First-principles data

Task: estimate the HSE06 result for Cl1 Li3 Mo3 Na4 O12 (space group P-43n).
Answer: theoretical direct band gap 6.22 eV

Q: What does HSE06 give for Ca1 Li2 S4 Si4 (space group P-3m1)?
A: The theoretical direct band gap is 1.56 eV.

Task: estimate the HSE06 result for Bi4 K8 Sn1 (space group Fd-3m).
Answer: theoretical direct band gap 0.45 eV

Task: estimate the HSE06 result for Al1 Ca2 O6 Sb1 (space group P2_1/c).
Answer: theoretical direct band gap 5.24 eV and theoretical Eg (with SOC) 5.15 eV

Q: What does r2SCAN+U give for Cu1 O1 (space group Pbcm)?
A: The theoretical direct band gap is 1.76 eV.

Q: What does HSE06 give for K1 Sc1 Si1 (space group P4/nmm)?
A: The theoretical direct band gap is 1.31 eV.

Task: estimate the HSEsol result for N4 Ti1 Zr2 (space group Pnma).
Answer: theoretical direct band gap 1.84 eV, theoretical Eg (with SOC) 1.80 eV, volumetric mass density 6.04 g cm⁻³ and energy relative to the most stable decomposition products 59 meV atom⁻¹

Task: estimate the HSE06 result for Sc(C2H3O2)(OCN)F (space group P1).
Answer: theoretical direct band gap 5.88 eV, volumetric mass density 1.63 g cm⁻³ and energy relative to the most stable decomposition products 149 meV atom⁻¹